Simulation summary

According to HSE06 on r²SCAN geometries, a Zn atom (bonded to 4 O; 3.80 Å from the defect) at interstitial H (charge -1; as a hydroxyl; nearest metals In at 2.5 Å, In at 2.6 Å, In at 2.8 Å, In at 2.8 Å and Zn at 3.4 Å) in amorphous In-Ga-Zn oxide (In:Ga:Zn = 10:1:1) (remark: such values missed their lab check; a learned potential made the glass; it may ionize in a larger cell; metals trap two of the electrons, and in HSE06 such forms are almost never as stable as charge +1) has a quadrupole coupling C_Q of ⁶⁷Zn of -25.9 MHz.
At the rev-vdW-DF2 level, cyclo[CH2CH2CHCHCH] adsorbed on Si-terminated PtSi(011) (axes b < a < c) (remark: this method missed its lab check) shows a formation energy (against CH4(g) and H2(g)) of 3.54 eV.
According to DFT (PBEsol), interstitial N at the coincidence interface of tetragonal MoSi2(110) with Ru(0001) (areal solute density 1/1.24 nm⁻², commensurate 7:19 surface cells, θ = 4.2°, ε(Ru) = 1.6%, 1.3%) (remark: the same calculation in r2SCAN missed its lab check; an idealized interface, with no sites tried inside the Ru; the conductor would break within itself first) has a Rice-Wang change in the work of separation per solute atom (negative if embrittling) (solute on the MoSi2 fracture surface) of -1.69 eV.
According to HSE06 on r²SCAN+rVV10 geometries, vacancy-compensated Sc-doped Pca2₁ ZrO2, Sc on 6.25% of cation sites and vacancies on 1.56% of O sites (fully relaxed Zr30Sc2O63 supercell, one special quasi-random structure) (remark: not checked against measurements) has a theoretical band gap (counting any defect levels) of 4.92 eV.